α-cristobalite SiO2(101) surface with 4.9 single silanol groups per nm², C atom (in a molecule with no bond to the surface; bonded to H, 2 C and Co; one of 5 alike) of intact adsorbed CoCp(CO)2, surface concentration Γ = 0.61 nm⁻²
functional: HSE06 ΔSCF on r2SCAN+rVV10 geometries
remark: its lab check passed, but had no case like this
core-level C 1s binding energy (from the vacuum level of the adsorbate-free surface, calibrated to one measured line): 290.92 eV

free-standing (100) slab of polar orthorhombic (Pca21) HfO2 with 8 cation layers, polar axis [001], no adsorbates
functional: HSE06 on r2SCAN+rVV10 geometries
remark: not checked against measurements; the k-mesh can miss a band edge
electron affinity (from the bulk band edge, mean of both faces): 2.64 eV

CaTiO3 in its perovskite form, film orientation: (001), biaxial strain: -3%, SG: Pm
functional: r2SCAN+rVV10
remark: not checked against measurements
effective coordination number of Ti: 5.6
largest displacement of Ti from its ideal site: 0.13 Å
largest displacement of O from its ideal site: 0.49 Å

decomposition of surface-bound Si3H8 to surface-bound SiH3SiH2 and SiH3 on silicon-terminated tetragonal MoSi2(112)
functional: RPBE//rev-vdW-DF2
remark: the reactant is unbound in this method, so this means little
activation barrier from the adsorbed reactant: 0.76 eV

nickel monosilicide [Pnma], freestanding 0.51 nm (100) film, 8-atomic-layer slab, Si-terminated on both sides, unrelaxed spacing of 0.87 Å to the subsurface Ni layer
functional: r2SCAN meta-GGA
density of states at the Fermi level: 0.649 states/(eV atom)

near-interface O vacancy with 2 N substituting for 2 adjacent O in model 2 of a-SiO2 on a-InGaZnO4, within non-crystalline InGaZnO4, 0.5 Å from interface no. 2
functional: TASK
remark: one site in one model; a metastable level in HSE06; the defect moves or rebonds away from this site; includes a wider rearrangement of the stack; an unsure charge correction; the same calculation in HSE06 missed its lab check
transition level above valence band of amorphous InGaZnO4 (+4/+3): 1.16 eV
transition level above valence band of amorphous InGaZnO4 (+2/+1): 1.21 eV

low-density amorphous InGaZnO4 (mass density 5.53 g/cm³) containing an H_i defect
functional: r2SCAN meta-GGA
remark: a learned potential made the glass; not checked against measurements; the RPA puts such levels lower in energy; some of its traps are shallow in r2SCAN, and may ionise in a larger cell
standard deviation over sites of the transition level (+1/-1): 0.19 eV
standard deviation over sites of the transition level (+1/-1, after any downhill hop at each charge): 0.19 eV

Cl-doped amorphous In-Ga-O (one Cl_O, In:Ga = 1:2), E_F = E_C, with ½Cl2 and ½O2 as reference states
functional: HSE06 hybrid DFT
remark: a learned potential made the glass; not checked against measurements; some of its traps are shallow in r2SCAN, and may ionise in a larger cell
standard deviation over sites of the formation energy (charge -1): 0.63 eV

bare Ru(0001) surface, reaction AlCl3 → AlCl2* + Cl* at a full inhibitor layer of (dimethylamino)trimethylsilane (bound by SiMe3(NMe2) → SiC5H14N* + ½ H2; 1.9 per nm²), less one molecule per cell,, supercell area 1.57 nm², p_gas = 10 Pa
functional: transition-state theory on optB88-vdW//r2SCAN+rVV10
remark: not checked against measurements; an unconfirmed saddle; the product can fall back, so it assumes a further step that takes 1 s; with estimated vibrations
log10 of the net rate per site in s⁻¹, ignoring competing reactions (150 °C): 1.8
log10 of the net rate per site in s⁻¹, ignoring competing reactions (250 °C): 1.6
log10 of the net rate per site in s⁻¹, ignoring competing reactions (350 °C): 1.4

free pair of neutral cadmium and iridium atoms, lowest-energy electronic solution found, vs. two non-interacting atoms
functional: scalar-relativistic Hartree-Fock
remark: not checked against measurements; lacks spin-orbit coupling, which matters here
interaction energy (1.8 Å apart): 11.09 eV
interaction energy (2 Å apart): 4.618 eV
interaction energy (2.2 Å apart): 1.710 eV
interaction energy (2.4 Å apart): 0.480 eV

the second transition state in the aqueous cleavage of the Si-O bond of Si(NHSiH3)(OSiH3)(OH)-OSiH3 (a cluster model of silicon oxynitride) by OH⁻, 3 further explicit waters, etchant at 1 mol/L, associative path; at this point: Si-O breaks
functional: ωB97M-V/SMD//B3LYP-D4
Si-O Wiberg bond order (bond to the leaving group): 0.21
intrinsic atomic orbital charge on the central Si: 1.83 e
intrinsic atomic orbital charge on the leaving O: -1.03 e

beta-Si3N4 [P63/m], B on Si's site next to P on Si's site, charge -1, spin 1/2, about C1 symmetry, nucleus: B with 4 N at 1.59 to 1.61 Å, part of the defect, 3.04 Å from the atom with the most spin
functional: HSE06 hybrid DFT
remark: this charge is never the stable one
quadrupole coupling eQVzz/h of ¹¹B: -0.24 MHz
field-gradient asymmetry η: 0.56
net spin on the atom (in its Voronoi cell): 0.056 electrons
net s spin on the atom (in its PAW sphere): 0.013 electrons
net p spin on the atom (in its PAW sphere): 0.038 electrons

*SiH2I2 → *SiH2I + *I on C54-TiSi2(111) (Si-terminated)
functional: rev-vdW-DF2
remark: this method missed its lab check; a pose with a barely broken bond is lower; it probably has a faster way to split
activation barrier from the adsorbed reactant: 0.36 eV

diamond cubic silicon, substitutional platinum atom, global-minimum configuration found for each charge state
functional: HSE06 hybrid DFT
lowest principal value of the elastic dipole (positive if it expands the crystal) (charge +1, Fermi level at the valence band top): -3.9 eV
middle principal value of the elastic dipole (positive if it expands the crystal) (charge +1, Fermi level at the valence band top): -3.2 eV
highest principal value of the elastic dipole (positive if it expands the crystal) (charge +1, Fermi level at the valence band top): 4.7 eV

gas-phase reaction IrCl(CO)2 + NH3 → Ir(NH2)(CO)2 + HCl
functional: PBE0-D3(BJ)
remark: not checked against measurements
reaction enthalpy at 298 K: 53.6 kJ/mol
reaction entropy at 298 K and 1 bar: -9 J/(mol K)

CoF2 adsorbed on the Si-terminated CoSi2(111) surface
functional: r2SCAN+rVV10//rev-vdW-DF2
remark: the same calculation in rev-vdW-DF2 missed its lab check on binding energies; some starts fell apart, so it may be short-lived
harmonic free energy of adsorption at 10 Pa (200 °C): -1.87 eV
harmonic free energy of adsorption at 10 Pa (300 °C): -1.61 eV
harmonic free energy of adsorption at 10 Pa (400 °C): -1.35 eV

gaseous Rh(C2H4)⁻, singlet, anion of: (ethylene)rhodium
functional: ωB97X-D3(BJ)
Rh-C distance (center to ligand): 2.033 Å

short-circuited SrRuO3/BaTiO3/SrRuO3 (001) capacitor with a tetragonal P4mm film and SrO-terminated electrodes, 17 cation planes thick, ending in TiO2, cubic perovskite SrRuO3 strained to fit the film, abrupt single-domain model, with Hf in place of all the outermost cations at its top interface, polarized away from the top interface
functional: LDA on r2SCAN+rVV10 geometries
remark: the same calculation in HSE06 missed its lab check; a band edge may be pinned at the Fermi level
electron barrier (interface that the polarization points away from): 0.68 eV
electron barrier (interface that the polarization points toward): 0.10 eV
hole barrier (interface that the polarization points away from): 1.08 eV
hole barrier (interface that the polarization points toward): 1.66 eV

elementary step cyclo-CH(O)CHCHCHCH* → (Cp)* + O* over Mo(321)
functional: rev-vdW-DF2
remark: this method missed its lab check
activation barrier from the adsorbed reactant: 0.25 eV

unsupported 8-cation-layer Hf0.5Zr0.5O2 (110) slab cleaved from the tetragonal P42/nmc phase, indexed with a = 3.6 Å, b = 3.6 Å, c = 5.2 Å, alternating Hf/Zr layers, coverage of 2 H2O per 26 Å² surface cell on each side
functional: r2SCAN+rVV10
remark: not checked against measurements; it may have no barrier to the lower form; sensitive to the arrangement of H; only metastable; the k-mesh can miss a band edge
electron affinity (from the bulk band edge, mean of both faces): 1.22 eV

wurtzite GaN [P63mc], C on N's site
functional: r2SCAN with HSE06 band edges
remark: the host's gap may be too narrow; this method missed its lab check
transition level above valence band (0/-1): 0.98 eV
transition level below conduction band (0/-1): 2.23 eV
lab value: GaN (P63mc): defect level below the conduction band 3.28 eV (for C, acceptor, C on N site related, n-type GaN, DLOS); GaN (wurtzite, P63mc): defect level above the valence band 860 meV (for C, acceptor, N site)

amorphous Al2O3 on the (001) surface of bixbyite In2O3, Al atom (bonded to 4 O at 1.76 to 1.85 Å; 4.3 Å into the amorphous Al2O3 from the interface) in a stack
functional: PBEsol ΔSCF on HSE06 geometries
remark: atoms' shifts narrowly missed their lab check; one small model of the interface; the frozen core made Al's shifts 12% off in test molecules
core-level Al 2p binding-energy shift (relative to the mean line inside the amorphous Al2O3): 0.38 eV
initial-state part of the Al 2p shift (relative to the mean line inside the amorphous Al2O3): 0.35 eV
final-state (screening) part of the Al 2p shift (relative to the mean line inside the amorphous Al2O3): 0.03 eV

DB_Si (Ge2Si back-bond configuration) near the Si0.75Ge0.25(001)/SiO2/HfO2 interface (Si0.75Ge0.25 at the in-plane lattice constant of Si), 0.6 Å into the Si0.75Ge0.25 from interface 4, the lower (001) face of Si0.75Ge0.25 against SiO2, total charge +1, reaction: Si-H + H on an anion → bare Si + H2
functional: HSE06 hybrid DFT
remark: one path at one site in one model; an end point may not be fully relaxed; the path dips below its end; this method missed its lab check
energy of the final state relative to the neutral dangling bond alone, H2 in the gas and a hole at the valence edge of Si0.75Ge0.25: 0.53 eV

amorphous mixed oxide of indium, gallium and zinc in the atomic proportions 2:1:2, Zn atom (bonded to 4 O; 3.97 Å from the defect) at interstitial H (charge -1; as H on metal; nearest metals Zn at 1.6 Å, Zn at 1.7 Å, Ga at 2.8 Å, Zn at 3.3 Å and Ga at 3.3 Å)
functional: HSE06 on r2SCAN geometries
remark: such values missed their lab check; a learned potential made the glass; usually not the lowest form at this charge
quadrupole coupling C_Q of ⁶⁷Zn: -20.6 MHz